{"formula": "NiAl", "sg": "Pm-3m", "case": "F at a vacancy of Ni near Ni on Al's site", "xc": "PBEsol", "remark": "not checked against measurements", "formation energy relative to that of off-center F on Al's site [eV]": -0.87}